Relaxed structures from a DFT study of interstitial H in amorphous In-Al-Zn oxide (In:Al:Zn = 3:1:2)

They can include metastable forms and reference structures, such as a clean host or a free molecule. Learned potentials proposed many of the starting structures, and made any amorphous part.

A periodic cell (Al11HIn33O88Zn22, charge -1), relaxed in HSE06:
155
Lattice="12.5722 0 0 0 12.5722 0 0 0 12.5722" pbc="T T T"
In 7.866 8.627 0.046
In 10.447 0.649 0.203
In 6.215 3.962 0.219
O 5.861 6.09 0.242
In 4.773 10.694 0.207
O 2.561 9.975 0.257
O 8.492 12.36 0.507
O 4.815 0.218 0.717
O 8.362 4.078 0.671
Al 4.286 6.648 0.69
O 11.067 5.875 0.931
Zn 0.719 2.838 1.012
Zn 8.993 6.042 1.102
O 6.42 9.719 1.075
O 11.522 2.113 1.235
O 3.257 5.309 1.236
O 1.11 12.083 1.175
In 6.839 0.9 1.332
O 2.543 2.076 1.255
O 1.218 7.615 1.391
Zn 11.865 7.585 1.389
Zn 9.354 10.87 1.66
In 2.939 0.07 1.922
O 11.202 9.316 1.855
O 5.758 2.784 1.985
Zn 3.798 3.401 1.956
O 8.34 7.864 2.025
O 10.918 12.062 2.005
O 4.2 7.735 2.09
Zn 2.787 9.2 2.133
Zn 1.688 5.961 2.177
In 0.048 10.761 2.336
O 3.991 10.805 2.353
In 8.724 3.32 2.65
O 0.714 4.326 2.557
In 6.237 8.431 2.642
O 8.648 1.288 2.666
In 11.348 5.037 2.944
O 9.231 5.356 2.992
In 11.291 1.22 3.148
O 11.603 7.056 3.43
In 9.959 8.541 3.406
O 6.282 0.326 3.485
O 1.405 9.564 3.457
O 8.719 10.447 3.472
O 6.097 6.606 3.631
O 10.633 3.16 3.693
O 3.659 4.075 3.756
O 2.995 0.304 3.97
Zn 5.884 2.393 3.977
In 4.163 6.103 3.977
O 2.102 6.413 4.133
In 4.888 11.448 4.093
O 0.166 12.096 4.091
O 7.394 3.7 4.201
O 5.958 9.628 4.304
In 8.234 12.46 4.315
In 0.639 7.945 4.401
O 0.576 2.153 4.504
In 7.767 5.807 4.469
In 1.724 4.06 4.587
Al 1.444 0.603 4.741
O 10.365 0.182 4.892
O 8.83 7.609 4.935
O 11.251 9.635 4.867
Al 11.486 11.385 5.138
In 7.746 9.384 5.333
Zn 11.59 3.14 5.44
O 12.528 4.841 5.521
O 5.192 2.388 5.778
O 4.705 5.527 5.936
O 7.824 1.348 5.974
Zn 8.231 3.282 5.951
O 8.172 11.219 6.102
O 4.992 11.626 6.177
O 12.381 7.642 6.301
O 1.626 0.387 6.435
O 2.713 3.603 6.433
Zn 9.731 1.052 6.543
Al 4.47 3.847 6.467
O 7.839 5.168 6.509
O 10.14 2.968 6.636
Al 12.174 5.957 6.834
O 6.955 8.043 6.808
Al 11.432 9.178 6.752
O 11.893 11.034 6.782
O 4.106 8.554 6.934
Zn 3.15 11.817 6.924
In 5.902 0.867 7.048
O 9.734 9.003 7.249
Zn 2.325 1.945 7.281
In 5.31 6.937 7.266
In 8.803 7.066 7.26
Zn 5.529 10.002 7.268
O 10.525 5.829 7.444
O 2.123 10.355 7.622
O 3.881 0.64 8.049
O 5.347 3.933 8.037
In 8.854 10.829 8.059
Al 0.516 10.858 8.081
O 10.008 0.26 8.224
Al 3.188 9.159 8.309
Zn 7.213 4.55 8.436
O 0.401 5.628 8.396
O 12.313 9.272 8.374
In 10.454 4.02 8.526
O 6.936 10.307 8.537
O 6.93 0.745 8.797
O 11.997 2.726 9.037
O 8.579 3.279 9.058
O 8.048 6.292 9.085
O 4.452 10.017 9.128
Zn 8.664 1.317 9.152
O 2.29 2.4 9.191
O 4.976 6.631 9.306
O 2.381 7.916 9.284
O 0.581 12.096 9.275
In 0.162 7.533 9.424
Al 3.204 0.962 9.642
In 1.027 3.959 9.623
In 11.522 0.728 9.668
In 4.653 3.713 9.963
Al 3.386 6.694 10.047
Al 5.982 10.058 10.019
O 9.512 10.955 9.977
O 2.915 4.99 10.072
O 10.836 7.877 10.246
O 4.638 1.68 10.367
Zn 9.575 6.514 10.385
Zn 6.296 0.762 10.636
O 10.384 4.718 10.644
O 6.595 4.437 10.657
In 6.614 6.584 10.721
O 6.716 8.653 10.841
O 9.817 1.568 10.906
In 10.901 9.828 10.947
O 2.682 0.199 11.131
O 6.403 11.444 11.097
In 8.727 3.372 11.242
O 0.712 6.592 11.199
O 0.361 9.632 11.21
H 4.544 9.738 11.356
Zn 8.301 11.354 11.42
O 11.678 12.15 11.497
In 1.164 11.519 11.67
O 0.801 3.872 11.82
O 3.525 7.154 11.75
Zn 11.914 5.283 11.853
O 8.427 6.738 11.937
O 7.046 2.026 12.026
In 1.707 8.262 12.047
O 4.229 3.555 12.107
Zn 2.561 4.649 12.081
Zn 3.79 1.583 12.216
O 9.414 9.944 12.45

A periodic cell (Al11HIn33O88Zn22, charge -1), relaxed in r2SCAN:
155
Lattice="12.5722 0 0 0 12.5722 0 0 0 12.5722" pbc="T T T"
In 10.705 0.369 0.009
Zn 0.6 2.287 0.147
O 8.966 9.664 0.101
In 6.242 4.285 0.406
O 5.91 6.487 0.396
In 7.501 8.231 0.44
O 3.766 8.963 0.374
In 4.931 10.725 0.47
O 8.542 12.325 0.522
O 8.414 4.015 0.632
Al 4.224 7.104 0.614
O 4.795 0.287 0.831
O 11.327 5.759 0.845
Zn 9.35 5.766 0.862
O 1.49 11.5 0.928
O 2.411 2.036 1.067
O 3.126 5.675 1.105
O 11.505 2 1.156
Zn 12.035 7.527 1.235
O 1.354 7.913 1.223
In 6.984 0.961 1.383
O 6.463 9.757 1.417
O 11.146 9.163 1.707
Zn 9.26 10.819 1.697
Zn 2.872 3.796 1.81
In 2.866 0.103 1.912
O 10.921 11.929 1.988
O 6.24 2.905 2.052
In 0.019 10.652 2.146
Zn 2.841 9.137 2.249
Zn 1.704 6.309 2.27
O 4.272 7.616 2.48
O 8.028 7.715 2.525
O 3.954 10.806 2.459
In 8.659 3.347 2.707
O 1.026 4.479 2.664
O 8.82 1.3 2.78
O 9.411 5.36 2.801
In 11.55 4.934 2.91
In 11.076 1.177 3.048
In 6.073 8.618 3.11
O 6.432 0.188 3.332
O 11.758 7.014 3.3
In 10.06 8.448 3.348
O 1.381 9.605 3.446
O 3.751 4.094 3.581
O 8.841 10.408 3.577
O 10.694 3.165 3.679
O 2.997 0.443 3.937
Zn 5.559 3.047 3.886
O 0.182 12.178 3.981
In 4.169 6.128 4.063
In 7.906 6.106 4.144
In 4.884 11.664 4.12
O 7.385 4.06 4.213
O 2.102 6.494 4.258
In 8.217 12.51 4.405
O 6.033 6.96 4.487
In 0.607 8.021 4.461
Al 1.431 0.65 4.743
O 0.68 2.256 4.715
In 1.772 4.141 4.725
O 6.091 9.922 4.693
O 11.296 9.618 4.801
O 10.376 0.171 4.957
O 9.13 7.546 5.053
Al 11.558 11.394 5.06
In 8.147 9.459 5.405
Zn 11.588 3.098 5.467
O 12.47 4.864 5.493
O 5.182 2.56 5.71
O 7.8 1.499 6.01
Zn 8.099 3.475 5.959
O 4.433 5.479 6.095
O 8.133 11.352 6.231
O 5.013 11.852 6.182
O 12.304 7.639 6.304
O 1.642 0.263 6.425
Zn 9.689 1.112 6.604
O 10.026 3.056 6.574
O 2.649 3.554 6.615
Al 4.413 3.825 6.679
O 7.599 5.302 6.667
O 12.025 10.967 6.689
Al 12.142 5.952 6.819
Al 11.435 9.193 6.758
Zn 5.771 10.073 6.849
In 5.581 6.964 6.904
O 7.163 8.256 6.869
O 4.368 8.701 7
Zn 3.242 11.851 6.963
In 5.934 1.073 7.082
O 9.725 9.141 7.246
Zn 2.193 1.85 7.301
In 8.839 7.063 7.28
O 10.513 5.844 7.482
O 2.242 10.386 7.714
O 3.966 0.773 8.046
Al 0.564 10.773 8.036
O 5.398 3.626 8.171
In 8.723 10.906 8.192
O 10.047 0.237 8.257
O 0.422 5.623 8.343
Al 3.314 9.136 8.322
O 12.36 9.203 8.374
In 10.347 4.023 8.503
Zn 7.192 4.545 8.477
O 6.706 10.364 8.546
O 12.024 2.834 8.703
O 6.91 0.66 8.894
O 2.463 7.715 8.945
O 5.168 6.558 9.031
O 8.511 3.205 9.112
O 8.166 6.314 9.166
Zn 8.671 1.193 9.257
O 1.967 1.999 9.26
O 0.325 11.874 9.322
In 1.135 3.902 9.423
In 0.312 7.475 9.399
Al 3.25 0.883 9.632
In 11.708 0.97 9.576
Al 3.545 6.57 9.713
O 4.175 9.857 9.671
O 3.017 4.865 9.788
Al 5.88 9.969 10.023
In 4.758 3.705 10.157
O 9.178 10.801 10.165
H 3.401 11.139 10.218
Zn 9.647 6.431 10.436
O 10.995 7.76 10.408
O 4.464 1.663 10.61
In 6.629 6.66 10.609
O 2.943 11.977 10.57
Zn 6.202 0.685 10.685
O 10.392 4.614 10.653
O 6.625 4.538 10.807
O 9.901 1.443 10.853
O 6.539 8.666 11.034
O 0.851 6.574 11.224
In 10.461 9.536 11.205
In 8.698 3.201 11.276
O 6.066 11.307 11.261
O 3.606 6.932 11.436
In 0.953 11.444 11.363
O 0.078 0.855 11.491
O 0.916 3.886 11.585
Zn 12.004 5.196 11.695
Zn 8.011 11.138 11.662
In 1.935 8.589 11.787
Zn 2.351 5.266 11.889
O 7.01 1.933 11.975
O 8.512 6.712 12.006
O 11.56 11.025 12.014
O 4.324 3.789 12.285
Zn 4.108 1.892 12.538

A periodic cell (Al11HIn33O88Zn22, charge -1), relaxed in HSE06:
155
Lattice="12.5722 0 0 0 12.5722 0 0 0 12.5722" pbc="T T T"
In 10.719 0.359 0.01
Zn 0.604 2.278 0.143
O 8.982 9.651 0.095
In 6.265 4.28 0.393
O 5.9 6.48 0.392
In 7.51 8.234 0.432
O 3.774 8.976 0.386
In 4.944 10.716 0.479
O 8.556 12.316 0.537
O 8.423 4.004 0.609
Al 4.22 7.109 0.616
O 4.797 0.266 0.837
Zn 9.35 5.759 0.842
O 11.326 5.785 0.848
O 1.473 11.503 0.947
O 2.419 2.025 1.064
O 11.501 1.981 1.147
O 3.116 5.676 1.076
O 1.365 7.914 1.23
Zn 12.046 7.552 1.251
In 7.006 0.957 1.382
O 6.458 9.73 1.413
Zn 9.302 10.803 1.695
Zn 2.913 3.8 1.781
O 11.165 9.185 1.752
In 2.867 0.095 1.905
O 10.949 11.932 1.986
O 6.303 2.908 2.058
In 0.04 10.661 2.201
Zn 1.73 6.308 2.277
Zn 2.846 9.133 2.266
O 4.265 7.606 2.482
O 8.046 7.719 2.511
O 3.957 10.806 2.461
In 8.651 3.345 2.697
O 1.024 4.49 2.67
O 8.826 1.308 2.793
O 9.41 5.342 2.777
In 11.55 4.938 2.875
In 11.053 1.179 3.034
In 6.077 8.594 3.095
O 6.464 0.141 3.311
O 11.756 7.005 3.312
In 10.075 8.454 3.37
O 1.378 9.571 3.472
O 3.774 4.114 3.566
O 8.854 10.388 3.582
O 10.709 3.173 3.652
O 2.993 0.431 3.918
Zn 5.584 3.092 3.893
O 0.188 12.159 3.996
In 4.178 6.132 4.076
In 7.919 6.112 4.099
In 4.905 11.649 4.099
O 7.418 4.075 4.216
O 2.117 6.491 4.263
O 6.05 6.935 4.436
In 8.228 12.489 4.405
In 0.61 7.989 4.477
Al 1.433 0.653 4.729
O 0.689 2.257 4.694
In 1.771 4.137 4.706
O 6.088 9.896 4.675
O 11.298 9.613 4.822
O 10.379 0.161 4.946
O 9.121 7.534 5.042
Al 11.56 11.388 5.073
Zn 11.589 3.117 5.443
In 8.132 9.434 5.394
O 12.499 4.857 5.531
O 5.23 2.592 5.731
O 7.802 1.469 5.998
Zn 8.111 3.459 5.963
O 4.463 5.505 6.101
O 8.133 11.316 6.22
O 5.006 11.855 6.154
O 12.304 7.628 6.311
O 1.651 0.286 6.41
Zn 9.694 1.093 6.598
O 10.045 3.031 6.58
O 2.682 3.567 6.56
Al 4.435 3.85 6.684
O 7.625 5.252 6.711
O 12.014 10.964 6.702
Al 12.145 5.944 6.844
O 7.158 8.221 6.846
Al 11.427 9.183 6.758
Zn 5.762 10.083 6.841
Zn 3.228 11.855 6.947
In 5.551 6.989 6.955
O 4.354 8.719 7.015
In 5.933 1.061 7.064
O 9.718 9.113 7.245
Zn 2.227 1.874 7.273
In 8.824 7.024 7.267
O 10.513 5.828 7.496
O 2.232 10.395 7.718
O 3.969 0.771 8.029
Al 0.553 10.766 8.044
O 5.357 3.671 8.206
In 8.716 10.867 8.177
O 10.027 0.219 8.26
Al 3.303 9.153 8.339
O 0.416 5.627 8.374
O 12.355 9.195 8.372
In 10.341 4.007 8.502
Zn 7.177 4.537 8.517
O 6.7 10.349 8.539
O 12.005 2.827 8.757
O 6.888 0.679 8.879
O 2.448 7.734 8.956
O 8.519 3.198 9.136
O 5.142 6.593 9.053
Zn 8.658 1.182 9.246
O 2 2.05 9.226
O 8.143 6.343 9.168
O 0.308 11.871 9.322
In 0.299 7.484 9.408
In 1.114 3.904 9.45
Al 3.248 0.906 9.609
In 11.683 0.95 9.582
Al 3.524 6.595 9.732
O 4.173 9.877 9.675
O 2.993 4.893 9.838
Al 5.878 9.972 10.024
O 9.141 10.78 10.146
In 4.722 3.726 10.185
H 3.382 11.178 10.213
Zn 9.628 6.443 10.425
O 10.98 7.775 10.402
O 2.919 12.008 10.548
O 4.454 1.678 10.6
In 6.618 6.671 10.611
Zn 6.186 0.69 10.674
O 10.373 4.624 10.65
O 6.589 4.556 10.796
O 9.899 1.419 10.86
O 6.532 8.669 11.037
O 0.816 6.616 11.237
In 10.444 9.55 11.17
In 8.723 3.172 11.28
O 6.067 11.306 11.266
O 3.579 6.978 11.445
In 0.942 11.441 11.365
O 0.083 0.85 11.48
O 0.889 3.903 11.591
Zn 11.976 5.21 11.692
Zn 8.013 11.132 11.676
In 1.946 8.622 11.809
Zn 2.287 5.334 11.883
O 7.031 1.913 11.972
O 8.493 6.712 12.004
O 11.534 11.04 11.962
O 4.361 3.755 12.331
Zn 4.112 1.863 12.531

A periodic cell (Al11In33O88Zn22), relaxed in r2SCAN:
154
Lattice="12.5722 0 0 0 12.5722 0 0 0 12.5722" pbc="T T T"
In 7.908 8.591 0.13
O 2.957 9.854 0.073
In 10.372 0.764 0.194
Zn 0.494 2.178 0.247
In 4.815 10.748 0.184
In 6.174 3.909 0.347
O 5.836 6.044 0.348
O 8.523 12.291 0.546
O 4.816 0.27 0.739
O 8.378 4.059 0.678
Al 4.232 6.589 0.721
O 11.15 5.846 0.924
O 2.331 1.988 1.069
Zn 9.051 5.963 1.124
O 6.354 9.65 1.055
O 1.265 11.862 1.099
O 3.06 5.338 1.195
O 11.386 2.265 1.259
Zn 11.915 7.582 1.337
O 1.279 7.804 1.35
In 6.882 0.83 1.401
Zn 9.493 10.796 1.666
In 2.964 0.085 1.924
O 11.206 9.299 1.859
O 11.014 12.058 1.861
O 6.202 2.749 2.106
Zn 2.765 3.542 2.074
O 8.352 7.847 2.096
Zn 2.81 9.196 2.083
O 4.174 7.643 2.165
Zn 1.638 6.185 2.274
In 0.09 10.736 2.329
O 3.985 10.782 2.344
O 8.853 1.246 2.746
In 8.588 3.297 2.692
O 0.925 4.434 2.746
In 6.217 8.382 2.661
In 11.432 4.921 2.911
O 9.291 5.322 2.991
In 11.106 1.211 3.113
O 6.415 0.074 3.37
O 11.722 7.011 3.392
In 10.053 8.458 3.414
O 1.473 9.596 3.487
O 8.84 10.407 3.504
O 3.737 4.029 3.7
O 6.159 6.578 3.683
O 10.643 3.15 3.777
Zn 5.56 2.895 3.939
O 3.032 0.39 3.952
In 4.206 6.12 3.986
In 4.925 11.398 4.063
O 0.186 12.172 4.058
O 7.359 3.794 4.308
O 2.16 6.477 4.253
O 5.975 9.557 4.357
In 8.25 12.448 4.357
In 7.875 5.845 4.51
In 0.64 8.019 4.473
O 0.713 2.257 4.719
Al 1.481 0.655 4.753
In 1.756 4.194 4.785
O 11.335 9.628 4.887
O 10.381 0.116 4.954
O 8.979 7.59 5.014
In 7.878 9.389 5.247
Al 11.589 11.39 5.157
Zn 11.643 3.111 5.483
O 12.469 4.893 5.539
O 5.186 2.446 5.788
O 7.854 1.366 6.025
Zn 8.198 3.313 5.998
O 4.68 5.545 5.988
O 7.995 11.232 6.144
O 5.011 11.583 6.148
O 1.692 0.299 6.441
O 12.388 7.692 6.39
Zn 9.792 1.115 6.54
O 10.116 3.033 6.624
O 2.738 3.651 6.592
Al 4.5 3.871 6.582
O 7.854 5.24 6.584
Al 12.139 5.99 6.838
O 6.964 8.097 6.75
Al 11.435 9.216 6.819
O 12.022 11.008 6.8
Zn 3.212 11.754 6.923
In 5.958 0.848 7.007
Zn 5.734 9.94 7.039
Zn 2.371 1.888 7.238
O 4.226 8.682 7.236
In 5.359 6.95 7.313
In 8.808 7.153 7.341
O 9.716 9.128 7.282
O 10.524 5.916 7.533
O 2.204 10.428 7.904
O 3.997 0.614 8.008
O 5.411 3.923 8.103
In 8.768 10.974 8.095
O 10.047 0.288 8.21
Al 0.532 10.833 8.184
O 0.466 5.608 8.329
Zn 7.234 4.612 8.425
In 10.408 4.051 8.51
O 12.272 9.282 8.516
Al 3.279 9.243 8.612
O 6.883 10.211 8.558
O 7.015 0.471 8.793
O 12.019 2.779 8.845
O 8.527 3.271 9.036
Zn 8.645 1.331 9.111
O 8.002 6.333 9.144
O 2.283 2.259 9.168
O 5.006 6.572 9.346
In 0.184 7.419 9.378
O 2.362 7.91 9.388
In 1.099 3.912 9.473
O 0.37 11.971 9.462
Al 3.358 0.942 9.613
In 11.546 0.914 9.672
O 4.33 9.914 9.793
In 4.723 3.746 10.035
Al 6.028 9.969 10.042
O 9.544 11.016 10.025
O 2.917 4.957 10.052
Al 3.409 6.657 10.069
O 10.816 7.717 10.138
O 4.76 1.695 10.343
Zn 9.539 6.4 10.43
Zn 6.371 0.701 10.645
O 10.372 4.636 10.65
O 9.738 1.518 10.849
O 6.647 4.411 10.774
In 6.593 6.546 10.839
In 10.863 9.635 10.788
O 6.676 8.617 10.967
O 2.858 0.125 11.08
O 0.688 6.609 11.244
O 6.323 11.331 11.209
In 8.646 3.349 11.251
O 0.245 9.778 11.494
Zn 8.303 11.297 11.477
O 0.762 3.786 11.635
In 1.148 11.677 11.553
O 12.241 0.676 11.694
Zn 11.925 5.207 11.833
O 3.564 7.114 11.755
In 1.757 8.32 11.936
O 7.056 1.936 12.046
Zn 2.474 4.604 12.05
O 8.456 6.706 12
O 4.204 3.558 12.129
Zn 3.84 1.607 12.207
O 9.466 9.888 12.41
